Simulation summary

According to the RPA on formation and cohesion (on r²SCAN's orbitals), ordered CaSe0.25S0.75 (space group Pm-3m, No. 221) has a cohesive energy by the RPA of 4.50 eV per atom and a formation energy by the RPA of -2.40 eV per atom.

According to the RPA on formation and cohesion (on r²SCAN's orbitals), inverse Heusler Mn2CoSi (space group F-43m) has a cohesive energy by the RPA of 3.67 eV per atom.

According to the RPA on formation and cohesion (on r²SCAN's orbitals), Sc2Mg2Ni (space group I4/mmm, No. 139) has a cohesive energy by the RPA of 3.20 eV per atom and a formation energy by the RPA of -0.23 eV per atom.

At the the RPA on formation and cohesion (on r²SCAN's orbitals) level, Ba3MgTaNbO9 (space group P3m1, No. 156) shows a cohesive energy by the RPA of 6.18 eV per atom and a formation energy by the RPA of -3.26 eV per atom.

According to the RPA on formation and cohesion (on r²SCAN's orbitals), defect chalcopyrite HgGa2S4 has a cohesive energy by the RPA of 3.10 eV per atom and a formation energy by the RPA of -0.70 eV per atom.

At the the RPA on formation and cohesion (on r²SCAN's orbitals) level, BaSeF (space group C2/m, No. 12) shows a cohesive energy by the RPA of 4.52 eV per atom and a formation energy by the RPA of -2.89 eV per atom.

According to the RPA on formation and cohesion (on r²SCAN's orbitals), MgO (space group Fm-3m, No. 225) has a cohesive energy by the RPA of 4.98 eV per atom and a formation energy by the RPA of -3.07 eV per atom. Measurements on MgO (Fm-3m) find a cohesive energy of 998.57 kJ/mol (298.15 K, atomisation enthalpy at 298 K) and a formation enthalpy of -602 kJ/mol, or -3.12 eV/atom (298 K).

At the the RPA on formation and cohesion (on r²SCAN's orbitals) level, Fe2Co3Si (space group P-3m1, No. 164) shows a cohesive energy by the RPA of 4.47 eV per atom.